At the DFT (LDA) level, TiS2 (P-3m1, #164) (+1.2% biaxial strain in the (0001) plane) shows a lowest zone-centre optic mode frequency (negative when imaginary) of 184.4 cm⁻¹.
According to DFT-r2SCAN, HfZr2TiO8 (I-42m) has a lowest zone-centre optic mode frequency (negative when imaginary) of 105.2 cm⁻¹.
At the DFT-PBEsol level, Zr2PtNi (P4/mmm) shows a lowest zone-centre optic mode frequency (negative when imaginary) of 75.33 cm⁻¹.
At the PBE+D3(BJ) level, ZnCl2 (I-42d, #122) shows a lowest zone-centre optic mode frequency (negative when imaginary) of 76.72 cm⁻¹, an average ε∞ of 3.111, a directionally averaged long-wavelength refractive index of 1.764 and a birefringence (ne − no) of 0.038. Experimentally, it has a refractive index of 1.713 (α, at 589 nm, higher of two principal indices).
At the DFT-PBEsol level, Al2CuRu (P4/mmm, #123) shows a lowest zone-centre optic mode frequency (negative when imaginary) of 145.0 cm⁻¹.
According to r2SCAN+rVV10, Pb2HfTiO6 (P4/mmm) has a lowest zone-centre optic mode frequency (negative when imaginary) of -167.2 cm⁻¹.
At the DFT-PBE level, TiCs2Cl6 (Fm-3m, #225) shows a lowest zone-centre optic mode frequency (negative when imaginary) of 42.44 cm⁻¹, an average ε∞ of 2.969, a directionally averaged long-wavelength refractive index of 1.723 and a birefringence (ne − no) of 0.000.
At the PET-MAD-S 1.6+D3(BJ) (machine-learned potential) level, HfSSe (C2/m) shows a lowest zone-centre optic mode frequency (negative when imaginary) of 56.41 cm⁻¹.